Calculated properties

When Ag2 Si1 Te4 Zn1 (I-4, no. 82) (temperature: 300, carriers: electrons, doping: 19) is calculated with AMSET in r2SCAN with spin-orbit coupling, the electron mobility at 300 K (AMSET) is 943 cm2/V·s, the n-type Seebeck coefficient S (10¹⁹ cm⁻³, 300 K, AMSET) is -122 μV K⁻¹ and the n-type PF_max at 300 K calculated with AMSET is 12.2 μW/(cm K²).
When Ba3Co(CN)3 (P63/m) (temperature: 300, carriers: electrons, doping: 19) is calculated with AMSET in r2SCAN with spin-orbit coupling, the electron mobility at 300 K (AMSET) is 12 cm2/V·s, the n-type Seebeck coefficient S (10¹⁹ cm⁻³, 300 K, AMSET) is -279 μV K⁻¹ and the n-type PF_max at 300 K calculated with AMSET is 5.9 μW/(cm K²).
When O4 Sn1 Zr1 (Cmmm, no. 65) (temperature: 300, carriers: electrons, doping: 19) is calculated with AMSET in r2SCAN with spin-orbit coupling, the electron mobility at 300 K (AMSET) is 146 cm2/V·s, the n-type Seebeck coefficient S (10¹⁹ cm⁻³, 300 K, AMSET) is -144 μV K⁻¹ and the n-type PF_max at 300 K calculated with AMSET is 4.1 μW/(cm K²).
We ran AMSET in r2SCAN with spin-orbit coupling on NiAs-type magnesium telluride (P6₃/mmc, no. 194) (temperature: 300, carriers: electrons, doping: 19) and found that its electron mobility at 300 K (AMSET) is 101 cm2/V·s, its n-type Seebeck coefficient S (10¹⁹ cm⁻³, 300 K, AMSET) is -197 μV K⁻¹ and its n-type PF_max at 300 K calculated with AMSET is 15.7 μW/(cm K²).
We ran AMSET in r2SCAN with spin-orbit coupling on Mg1 O5 Sn2 (Cmcm, no. 63) (temperature: 300, carriers: electrons, doping: 19) and found that its electron mobility at 300 K (AMSET) is 170 cm2/V·s, its n-type Seebeck coefficient S (10¹⁹ cm⁻³, 300 K, AMSET) is -131 μV K⁻¹ and its n-type PF_max at 300 K calculated with AMSET is 3.4 μW/(cm K²).
When YSc3O6 (P21/m) (temperature: 300, carriers: electrons, doping: 19) is calculated with AMSET in r2SCAN with spin-orbit coupling, the electron mobility at 300 K (AMSET) is 45 cm2/V·s, the n-type Seebeck coefficient S (10¹⁹ cm⁻³, 300 K, AMSET) is -261 μV K⁻¹ and the n-type PF_max at 300 K calculated with AMSET is 6.3 μW/(cm K²).